BaAuInAl$_{2}$ (I4mm, tetragonal); r2SCAN; absorption cross section per unit volume of a small sphere in water from 400 to 700 nm 17 μm²/μm³; absorption cross section per unit volume of a small sphere in water from 700 to 1350 nm 6.0 μm²/μm³
Ba12MgAu6 (Im-3); r2SCAN; Ba 5p PDOS per atom integrated over occupied states 6.0; mean energy of the filled barium 5p states measured from the Fermi level -14.49 eV; Au 5d PDOS per atom integrated over occupied states 9.8; mean energy of the filled gold 5d states measured from the Fermi level -4.66 eV
ordered PdSn$_{0.5}$Ge$_{0.5}$ (Pmc2$_{1}$, orthorhombic); r2SCAN; Ge 4s PDOS per atom integrated over occupied states 1.5; mean energy of the filled germanium 4s states measured from the Fermi level -8.68 eV; Ge 4p PDOS per atom integrated over occupied states 2.6; mean energy of the filled germanium 4p states measured from the Fermi level -3.68 eV
In$_{2}$Rh$_{2}$O$_{7}$ (Fd$\bar{3}$m, cubic); r2SCAN; N(E$_{F}$) 0.38 per eV per atom